Computed values

r2SCAN+rVV10 predicts that tetragonal Ta3Te2 [No. 129] has a density ρ of 11.80 g/cm3, a formation energy ΔEcp relative to the most competing phases of 97 meV/atom, an atomization energy per atom of 6.21 eV/atom and a total DOS at the Fermi energy of 0.74 per eV per atom. r2SCAN+rVV10 predicts that CdCN2 [R-3m] has a density ρ of 4.86 g/cm3, a formation energy ΔEcp relative to the most competing phases of -27 meV/atom and an atomization energy per atom of 4.71 eV/atom. DFT-r2SCAN gives La3Bi2Ga3O12 [P1] a density ρ of 7.51 g/cm3, a formation energy ΔEcp relative to the most competing phases of 112 meV/atom and an atomization energy per atom of 5.39 eV/atom. DFT-r2SCAN predicts that cubic SnCaF6 [No. 225] has a density ρ of 3.03 g/cm3, a formation energy ΔEcp relative to the most competing phases of -88 meV/atom and an atomization energy per atom of 4.65 eV/atom. DFT-HSE06 gives Nd2W3O12 [C2/c] a density ρ of 6.85 g/cm3 and a formation energy ΔEcp relative to the most competing phases of -23 meV/atom. In the lab, it shows a density of 7030 kg/m³. r2SCAN+D4 gives trigonal WBTe3 [No. 164] a density ρ of 8.00 g/cm3 and a formation energy ΔEcp relative to the most competing phases of 165 meV/atom. r2SCAN+rVV10 gives CsSi2P3 [P-4m2] a density ρ of 3.29 g/cm3 and an atomization energy per atom of 3.92 eV/atom. r2SCAN+U gives triclinic V4Al3NiO16 [No. 1] a density ρ of 3.50 g/cm3 and a formation energy ΔEcp relative to the most competing phases of 40 meV/atom. r2SCAN+rVV10 gives W(N3)6 [P-3] a density ρ of 2.68 g/cm3, a formation energy ΔEcp relative to the most competing phases of 672 meV/atom and an atomization energy per atom of 4.44 eV/atom. DFT-r2SCAN gives tetragonal yttrium oxyfluoride a density ρ of 5.14 g/cm3, a formation energy ΔEcp relative to the most competing phases of 17 meV/atom and an atomization energy per atom of 6.81 eV/atom. When YOF (phase not stated) is measured, the density is 5.18 g/cm³. DFT-r2SCAN gives rock-salt ThC [Fm-3m] a density ρ of 10.51 g/cm3, a formation energy ΔEcp relative to the most competing phases of -2 meV/atom, an atomization energy per atom of 7.19 eV/atom and a total DOS at the Fermi energy of 0.40 per eV per atom. Measurements on it find a density of 10.67 g/cm³ (cubic, theoretical) and a cohesive energy of 1435 kJ/mol (heats of formation). DFT-r2SCAN gives Ta11TcGe24 [C222] a density ρ of 11.11 g/cm3, a formation energy ΔEcp relative to the most competing phases of 46 meV/atom, an atomization energy per atom of 5.37 eV/atom and a total DOS at the Fermi energy of 0.32 per eV per atom. DFT-r2SCAN gives triclinic InCd3CuS5 [No. 1] a density ρ of 4.76 g/cm3, a formation energy ΔEcp relative to the most competing phases of 13 meV/atom and an atomization energy per atom of 3.15 eV/atom. HSEsol gives Pb31PdSe32 [C2/m] a density ρ of 8.34 g/cm3 and a formation energy ΔEcp relative to the most competing phases of 23 meV/atom. r2SCAN+rVV10 gives trigonal Sn3In3Au6Mg3Li7Na2 [No. 156] a density ρ of 7.79 g/cm3, a formation energy ΔEcp relative to the most competing phases of 45 meV/atom, an atomization energy per atom of 2.96 eV/atom and a total DOS at the Fermi energy of 0.21 per eV per atom. DFT-PBEsol gives tetragonal GaOsMo5Si [No. 99] a density ρ of 10.89 g/cm3, a formation energy ΔEcp relative to the most competing phases of 210 meV/atom and a total DOS at the Fermi energy of 0.72 per eV per atom.